compound & symmetry & functional & Re ε$_{r}$ at 633 nm wavelength & dielectric loss factor ε″ at 633 nm wavelength \\
\hline
Hf-Mn-Ir compound Hf$_{3}$MnIr$_{2}$ & Cmmm & DFT-r2SCAN & 9.4 & 23 \\
La6Ge3TeSe2 & C2/m & r2SCAN+rVV10 & 5.3 & 7.5 \\